{"compound": "a-In–Ga–Zn–O with cation ratio In:Ga:Zn = 2:3:1", "system": "Zn atom (bonded to 4 O; 3.32 Å from the defect) at an O vacancy (charge +2; the missing O was bonded to 3 In; nearest metals In at 2.2 Å, In at 2.4 Å, In at 2.7 Å, Ga at 2.8 Å and Zn at 3.3 Å)", "method": "r²SCAN", "remark": "not checked against measurements; a learned potential made the glass; without the cell's charged background, about 0.2 eV higher per unit of positive charge; with the core hole its sign may differ", "initial-state Zn 1s core-level binding energy shift relative to the Zn average in the defect-free film [eV]": 0.23, "initial-state zinc 1s core-electron binding energy minus that of the same atom without the defect [eV]": 0.02}
{"compound": "amorphous In-Zn-O with In:Zn = 1:5", "system": "Zn atom (bonded to 4 O; 3.11 Å from the defect) at an O vacancy holding one H (charge +1; as H on metal; the missing O was bonded to 4 Zn; nearest metals Zn at 1.9 Å, Zn at 2.0 Å, Zn at 2.1 Å, Zn at 3.1 Å and Zn at 3.1 Å)", "method": "r²SCAN", "remark": "not checked against measurements; a learned potential made the glass; without the cell's charged background, about 0.2 eV higher per unit of positive charge; with the core hole its sign may differ", "initial-state Zn 1s core-level binding energy shift relative to the Zn average in the defect-free film [eV]": -0.34, "initial-state zinc 1s core-electron binding energy minus that of the same atom without the defect [eV]": -0.15}
{"compound": "amorphous In-Zn-O with In:Zn = 2:1", "system": "Zn atom (bonded to 4 O; 3.00 Å from the defect) at interstitial H (charge -1; as H on metal; nearest metals Zn at 1.6 Å, Zn at 2.2 Å, Zn at 2.7 Å, In at 2.8 Å and Zn at 3.0 Å)", "method": "r²SCAN", "remark": "not checked against measurements; a learned potential made the glass; usually not the lowest form at this charge; includes a lasting rearrangement of the glass; without the cell's charged background, about 0.2 eV higher per unit of positive charge; with the core hole its sign may differ", "initial-state Zn 1s core-level binding energy shift relative to the Zn average in the defect-free film [eV]": -0.11, "initial-state zinc 1s core-electron binding energy minus that of the same atom without the defect [eV]": -0.09}
{"compound": "amorphous In-Zn-O with In:Zn = 1:3", "system": "Zn atom (bonded to 4 O and 1 H; to 4 O without the defect; 1.73 Å from the defect) at two interstitial H from a split H2 (charge 0; as one H on metal and a hydroxyl; the metals nearest to either H are Zn at 1.6 Å, Zn at 1.7 Å, Zn at 2.5 Å, Zn at 2.5 Å and In at 2.7 Å)", "method": "r²SCAN", "remark": "not checked against measurements; a learned potential made the glass; includes a lasting rearrangement of the glass; with the core hole its sign may differ", "initial-state Zn 1s core-level binding energy shift relative to the Zn average in the defect-free film [eV]": -0.08, "initial-state zinc 1s core-electron binding energy minus that of the same atom without the defect [eV]": -0.21}
{"compound": "a-In–Ga–Zn–O with cation ratio In:Ga:Zn = 5:1:6", "system": "Zn atom (neighbours O at 1.93, 1.95 and 1.96 Å; H at 1.73 Å; nearest metal Zn at 3.00 Å; 1.73 Å from the defect) at an O vacancy holding one H (charge -1; as H on metal; the missing O was bonded to 2 In and 2 Zn; nearest metals Zn at 2.0 Å, In at 2.0 Å, Zn at 2.2 Å, In at 2.4 Å and Zn at 3.1 Å)", "method": "r²SCAN", "remark": "not checked against measurements; a learned potential made the glass; it may ionize in a larger cell; metals trap two of the electrons, and in HSE06 such forms are almost never as stable as charge +1; without the cell's charged background, about 0.2 eV higher per unit of positive charge; with the core hole its sign may differ", "initial-state Zn 1s core-level binding energy shift relative to the Zn average in the defect-free film [eV]": 0.38, "initial-state zinc 1s core-electron binding energy minus that of the same atom without the defect [eV]": 0.35}
{"compound": "InGaZnO4 in the amorphous phase", "system": "Zn atom (with a share of the trapped electrons; neighbours O at 2.03, 2.04 and 2.07 Å; nearest metal In at 2.64 Å; 5.49 Å from the defect) at interstitial H (charge -1; as a hydroxyl; nearest metals Ga at 2.6 Å, Ga at 2.7 Å, In at 2.9 Å, Ga at 3.0 Å and Ga at 3.4 Å)", "method": "r²SCAN", "remark": "not checked against measurements; a learned potential made the glass; metals trap two of the electrons, and in HSE06 such forms are almost never as stable as charge +1; includes a lasting rearrangement of the glass; without the cell's charged background, about 0.2 eV higher per unit of positive charge; with the core hole its sign may differ", "initial-state Zn 1s core-level binding energy shift relative to the Zn average in the defect-free film [eV]": 0.95, "initial-state zinc 1s core-electron binding energy minus that of the same atom without the defect [eV]": 0.63}
{"compound": "amorphous Ga-Zn-O with Ga:Zn = 1:5", "system": "Zn atom (bonded to 4 O; 3.47 Å from the defect) at interstitial H (charge +1; as a hydroxyl; nearest metals Ga at 2.5 Å, Zn at 2.6 Å, Zn at 2.9 Å, Zn at 2.9 Å and Zn at 3.0 Å)", "method": "r²SCAN", "remark": "not checked against measurements; a learned potential made the glass; without the cell's charged background, about 0.2 eV higher per unit of positive charge; with the core hole its sign may differ", "initial-state Zn 1s core-level binding energy shift relative to the Zn average in the defect-free film [eV]": -0.25, "initial-state zinc 1s core-electron binding energy minus that of the same atom without the defect [eV]": 0.05}
{"compound": "amorphous Ga-Zn-O with Ga:Zn = 1:2", "system": "Zn atom (bonded to 3 O and 1 H; to 4 O without the defect; 1.76 Å from the defect) at an O vacancy holding one H (charge +1; as H on metal; the missing O was bonded to 1 Ga and 2 Zn; nearest metals Ga at 1.7 Å, Zn at 1.9 Å, Zn at 3.3 Å, Zn at 3.3 Å and Ga at 3.3 Å)", "method": "r²SCAN", "remark": "not checked against measurements; a learned potential made the glass; without the cell's charged background, about 0.2 eV higher per unit of positive charge; with the core hole its sign may differ", "initial-state Zn 1s core-level binding energy shift relative to the Zn average in the defect-free film [eV]": 0.98, "initial-state zinc 1s core-electron binding energy minus that of the same atom without the defect [eV]": 0.81}
{"compound": "a-In–Ga–Zn–O with cation ratio In:Ga:Zn = 1:1:4", "system": "Zn atom (bonded to 4 O; 2.85 Å from the defect) at an O vacancy (charge 0; the missing O was bonded to 1 In and 2 Zn; nearest metals Zn at 1.6 Å, Zn at 1.7 Å, In at 1.8 Å, Zn at 2.8 Å and In at 3.0 Å)", "method": "r²SCAN", "remark": "not checked against measurements; a learned potential made the glass; with the core hole its sign may differ", "initial-state Zn 1s core-level binding energy shift relative to the Zn average in the defect-free film [eV]": -0.30, "initial-state zinc 1s core-electron binding energy minus that of the same atom without the defect [eV]": -0.33}
{"compound": "amorphous Ga-Zn-O with Ga:Zn = 1:1", "system": "Zn atom (bonded to 5 O; to 4 O without the defect; 2.74 Å from the defect) at an O vacancy (charge +2; the missing O was bonded to 4 Zn; nearest metals Zn at 2.3 Å, Zn at 2.5 Å, Zn at 2.7 Å, Zn at 2.7 Å and Ga at 3.3 Å)", "method": "r²SCAN", "remark": "not checked against measurements; a learned potential made the glass; without the cell's charged background, about 0.2 eV higher per unit of positive charge; with the core hole its sign may differ", "initial-state Zn 1s core-level binding energy shift relative to the Zn average in the defect-free film [eV]": 0.61, "initial-state zinc 1s core-electron binding energy minus that of the same atom without the defect [eV]": 0.40}
{"compound": "a-In–Ga–Zn–O with cation ratio In:Ga:Zn = 2:1:2", "system": "Zn atom (with a share of the trapped electrons; neighbours O at 1.95 and 2.05 Å; H at 1.69 Å; nearest metal In at 2.54 Å; 1.69 Å from the defect) at an O vacancy with one H 2.2 Å away (charge -1; as H on metal; the missing O was bonded to 2 In and 1 Zn; the metals nearest to the vacant site are Zn at 1.7 Å, In at 2.0 Å, In at 2.4 Å, Zn at 2.9 Å and Ga at 3.5 Å)", "method": "r²SCAN", "remark": "not checked against measurements; a learned potential made the glass; metals trap two of the electrons, and in HSE06 such forms are almost never as stable as charge +1; without the cell's charged background, about 0.2 eV higher per unit of positive charge; with the core hole its sign may differ", "initial-state Zn 1s core-level binding energy shift relative to the Zn average in the defect-free film [eV]": 1.25, "initial-state zinc 1s core-electron binding energy minus that of the same atom without the defect [eV]": 1.42}
{"compound": "a-In–Ga–Zn–O with cation ratio In:Ga:Zn = 1:1:2", "system": "Zn atom (bonded to 4 O; 3.83 Å from the defect) at interstitial H (charge -1; as H on metal; nearest metals Zn at 1.6 Å, In at 1.9 Å, Ga at 2.5 Å, Ga at 3.0 Å and Ga at 3.4 Å)", "method": "r²SCAN", "remark": "not checked against measurements; a learned potential made the glass; usually not the lowest form at this charge; includes a lasting rearrangement of the glass; without the cell's charged background, about 0.2 eV higher per unit of positive charge; with the core hole its sign may differ", "initial-state Zn 1s core-level binding energy shift relative to the Zn average in the defect-free film [eV]": -0.34, "initial-state zinc 1s core-electron binding energy minus that of the same atom without the defect [eV]": -0.04}
{"compound": "amorphous In-Ga-Zn oxide (In:Ga:Zn = 1:4:1)", "system": "Zn atom (bonded to 4 O; 3.30 Å from the defect) at an O vacancy (charge 0; the missing O was bonded to 1 In and 2 Ga; nearest metals Ga at 1.3 Å, In at 1.9 Å, Ga at 2.0 Å, Zn at 3.3 Å and Ga at 3.4 Å)", "method": "r²SCAN", "remark": "not checked against measurements; a learned potential made the glass; with the core hole its sign may differ", "initial-state Zn 1s core-level binding energy shift relative to the Zn average in the defect-free film [eV]": 0.21, "initial-state zinc 1s core-electron binding energy minus that of the same atom without the defect [eV]": 0.12}